First-principles data

(101) surface of α-cristobalite SiO2 with a single-silanol density of 4.9 nm⁻², O atom (in C2H7HfO2S; bonded to C and Hf; one of 2 alike) of the adsorbed product of the step O-Hf(OMe)3* + H2S → O-Hf(OMe)2(SH)* + MeOH (earlier: Hf(OMe)4 monomer binds at O-H and loses OMe as MeOH), coverage 0.61 per nm² / r²SCAN ΔSCF on r²SCAN+rVV10 geometries (remark: its lab check passed, but had no case like this; the product may have lower forms) / core-level O 1s binding energy (from the vacuum level of the adsorbate-free surface, calibrated to one measured line) 537.20 eV / core-level O 1s binding-energy shift (relative to the substrate's own line) -0.77 eV / initial-state part of the O 1s shift (relative to the substrate's own line) -0.33 eV / final-state (screening) part of the O 1s shift (relative to the substrate's own line) -0.44 eV